Simulation summary

TASK predicts that near-interface V_N, Si$_{3}$N$_{4}$ on the polar faces of Al$_{0.25}$Ga$_{0.75}$N (in Al$_{0.25}$Ga$_{0.75}$N, 3.9 Å from the metal-polar Al$_{0.25}$Ga$_{0.75}$N(0001)/Si$_{3}$N$_{4}$ interface (no. 1)) (remark: one site in one model; a metastable level in HSE06; the same calculation in HSE06 missed its lab check) has a transition level above valence band of Al0.25Ga0.75N (+3/+2) of 0.19 eV and a transition level above valence band of Al0.25Ga0.75N (+2/+1) of 0.02 eV.
HISS gives a Ga vacancy near the interface of SiO2 on the polar faces of Al0.25Ga0.75N (5.8 Å into the Al0.25Ga0.75N from interface 1, the metal face, (0001), of Al0.25Ga0.75N against SiO2, at a site bonded to 4 N) (remark: one site in one model; not converged with the cell's size; an unsure charge correction; the same calculation in HSE06 missed its lab check) a transition level above valence band of Al0.25Ga0.75N (-1/-2) of 2.17 eV and a transition level above valence band of Al0.25Ga0.75N (-2/-3) of 2.63 eV.